First-principles data

## Th diffusion along the coincidence interface of Ir(111) with Si-terminated 3C-SiC(111), matched at 4:3 surface cells, rotated by 30°, SiC strained by 1.9% and 1.9%
RPBE results
remark: the same calculation in r2SCAN missed its lab check; an idealized interface
migration barrier of the pair of substitutional Th and a vacancy on Ir sites (along [-101]): 3.15 eV
migration barrier of the pair of substitutional Th and a vacancy on Ir sites (along [1-21]): 3.15 eV